{"compound": "wurtzite GaN", "space_group": "P63mc", "system": "B on Ga's site next to interstitial Be, charge +1, spin 1/2, about Cs symmetry, nucleus: Ga with 4 N at 1.94 to 2.04 Å, 3.29 Å from the atom with the most spin", "method": "hybrid DFT (HSE06)", "remark": "this charge is never the stable one", "nuclear quadrupole coupling constant (NQCC) of gallium-69 [MHz]": -14.0, "nuclear quadrupole coupling asymmetry η": 0.85, "local spin population from Voronoi analysis [electrons]": 0.034, "s-orbital spin population in the atom's PAW sphere [electrons]": 0.016, "net p-electron spin within the atom's projector augmented-wave sphere [electrons]": 0.017}